[HSE06, as a correction to r2SCAN+rVV10] rhombohedral CdGaSSb in R3m, no. 160, (11-20) surface: HSE06-calculated ionization energy (IE) = 5.03 eV, HSE06 electron affinity of the most stable surface = 4.12 eV
[HSE06, as a correction to r2SCAN+rVV10] rhombohedral C3A (Ca3Al2O6) in R-3m, no. 166, (01-12) surface (remark: a learned potential puts a cut that couldn't be used 0.11 J/m² lower; the crystal distorts in a learned potential): HSE06-calculated ionization energy (IE) = 4.68 eV, HSE06 electron affinity of the most stable surface = -0.03 eV
[HSE06, as a correction to r2SCAN+rVV10] rhombohedral O12ReSc6 in R-3, no. 148, (0001) surface: HSE06-calculated ionization energy (IE) = 5.25 eV, HSE06 electron affinity of the most stable surface = 3.67 eV
[HSE06, as a correction to r2SCAN+rVV10] monoclinic Cu2S2SiTe2Zn in C2, no. 5, (100) surface: HSE06-calculated ionization energy (IE) = 5.03 eV, HSE06 electron affinity of the most stable surface = 3.20 eV